{"formula": "tetragonal rutile tin(IV) oxide", "case": "Fe_Sn defect, charge +1, spin 3/2, about D2h symmetry, nucleus: Sn with 6 O at 2.06 to 2.09 Å, 5.86 Å from the atom with the most spin, mean of 4 alike", "xc": "HSE06", "remark": "the ground state is unsure; the isotropic part lacks core polarization", "principal ¹¹⁹Sn hyperfine value (smallest in size) [MHz]": -1.98, "principal ¹¹⁹Sn hyperfine value (middle in size) [MHz]": -2.03, "principal ¹¹⁹Sn hyperfine value (largest in size) [MHz]": -3.05}
{"formula": "diamond cubic Si", "sg": "Fd-3m", "case": "Sn on Si's site next to a vacancy of Si, charge +1, spin 1/2, about C2h symmetry, nucleus: Sn with 6 Si at 2.87 to 2.89 Å, part of the defect, 2.87 Å from the atom with the most spin", "xc": "HSE06", "remark": "sensitive to the k-mesh; the isotropic part lacks core polarization", "principal ¹¹⁹Sn hyperfine value (smallest in size) [MHz]": 513, "principal ¹¹⁹Sn hyperfine value (middle in size) [MHz]": 527, "principal ¹¹⁹Sn hyperfine value (largest in size) [MHz]": 582}